{"formula": "non-crystalline InGaZnO4", "case": "O atom (bonded to 1 In, 1 Ga and 2 Zn; 2.85 Å from the defect) at interstitial H (charge -1; as H on metal; nearest metals Ga at 1.6 Å, Zn at 1.8 Å, Zn at 2.9 Å, Zn at 3.2 Å and Zn at 3.3 Å)", "xc": "LAK on r2SCAN geometries", "remark": "such values missed their lab check; a learned potential made the glass; the structure isn't a minimum in HSE06; usually not the lowest form at this charge", "electric quadrupole coupling constant C_Q of the O-17 nucleus [MHz]": -2.21}
{"formula": "amorphous oxide with a metal composition of In:Ga:Zn = 3:1:2", "case": "O atom (bonded to 2 In and 2 Zn at 1.98 to 2.34 Å), pristine structure from quench run 4", "xc": "HSE06 on r2SCAN geometries", "remark": "such values missed their lab check; a learned potential made the glass", "electric quadrupole coupling constant C_Q of the O-17 nucleus [MHz]": -3.38}